Simulation summary

- PtCo2Mo, thin film exposing the (100) face, thickness of about 7 Å, with substitution of the outermost Co by Rh: TM (remark: doubtful) work function 5.03 eV
- Nb2CSb (space group R-3m), (11-20) surface, 9.8 Å film: hybrid DFT (HSE06) work function 4.02 eV
- Al4RuMo (space group Cmmm), (100) surface, slab thickness = 6.8 Å: DFT-PBEsol work function 4.45 eV
- RuY2F2 (space group I4/mmm), (100) surface, slab thickness = 12.2 Å: DFT-PBEsol work function 3.36 eV
- VHfGe (space group P4/nmm), (100) surface, slab thickness = 7.3 Å: DFT-PBEsol work function 4.18 eV
- Au4CuGa (space group Cmmm), (010) surface, 5.4 Å film: vdW-DF-C09 (remark: doubtful: the k-mesh, or the interpolation on it, may be too coarse) work function 4.75 eV
- Ni3Fe2Mn5 (space group P4/mmm), (110) surface, slab thickness = 8.0 Å: DFT-PBEsol (remark: doubtful) work function 4.74 eV
- CTa2, (11-20) film, about 8 Å thick, with Sc for the outermost Ta: DFT (r2SCAN) work function 2.92 eV
- Zr2InAl (space group I4/mmm), (100) surface, 8.6 Å film: DFT-PBEsol work function 3.88 eV
- MoReW2S6Se2, free-standing 2D crystal: DFT-PBEsol (remark: doubtful) work function 4.39 eV
- Rh3Sn4 (space group R-3m), (10-11) surface, 3.5 Å film: hybrid DFT (HSE06) work function 4.43 eV
- Mo3Ta5 (space group P4/mmm), (110) surface, slab thickness = 4.5 Å: DFT-PBEsol work function 4.61 eV
- Ni2Nb3 (space group I4/mmm), (110) surface, slab thickness = 9.0 Å: AM05 work function 3.88 eV
- Sr4RhPt (space group C2/c), (001) surface, 8.3 Å film: WC work function 1.63 eV
- Ta2ZrHfSi2 (space group I4mm), (100) surface, slab thickness = 7.6 Å: rev-vdW-DF2 work function 4.38 eV
- Ba2TaS2Se2 (space group I4/mmm), (100) surface, 7.2 Å film: DFT (r2SCAN) work function 3.11 eV
- ZnNiBe6 (space group R-3m), (11-20) surface, slab thickness = 9.2 Å: SG4 work function 4.99 eV
- VGa2Al8 (space group P-1), (001) surface, 13.9 Å film: MS-B86bl work function 4.19 eV
- AgIn (space group P21/m), (100) surface, 6.5 Å film: hybrid DFT (HSE06) work function 3.95 eV
- Ti2HfC3 (space group I4/mmm), (110) surface, slab thickness = 13.3 Å: HSEsol work function 4.48 eV
- YLa2Sb2 (space group P4/mbm), (100) surface, slab thickness = 12.5 Å: optPBE-vdW work function 3.49 eV
- Sn4Au5Cu (space group I4), (110) surface, slab thickness = 5.9 Å: BLYP work function 3.83 eV
- In2Ba3Ge2 (space group Immm), (100) surface, slab thickness = 11.2 Å: WC work function 2.60 eV
- Zn4Ni2Y, thin film exposing the (100) face, about 10 Å thick, orientation given in the ordered crystal's axes, with silver in place of the outermost zinc: DFT (r2SCAN) work function 4.16 eV
- Y2C, thin film exposing the (001) face, approximately 8 Å thick: MS0 work function 2.77 eV
- Ga2Pd6Sc (space group C2/m), (010) surface, slab thickness = 6.7 Å: hybrid DFT (HSE06) work function 4.38 eV
- Cu2CoSc3 (space group Cmmm), (010) surface, slab thickness = 6.7 Å: hybrid DFT (HSE06) work function 3.63 eV
- PdRhLaP2, thin film exposing the (100) face, thickness ≈ 8 Å, indices referred to the ordered cell: DFT (r2SCAN) work function 4.04 eV
- AlCoIr2 (space group P3m1), (11-20) surface, slab thickness = 6.8 Å: DFT (LDA) work function 4.53 eV
- CuBaGe3 (space group I4mm), (100) surface, slab thickness = 6.8 Å: r2SCAN+SOC work function 3.69 eV
- NiTa (space group P4/nmm), (001) surface, slab thickness = 17.3 Å: WC work function 3.80 eV
- HfPo (space group Fm-3m), (001) surface, slab thickness = 5.9 Å: hybrid DFT (HSE06) work function 3.40 eV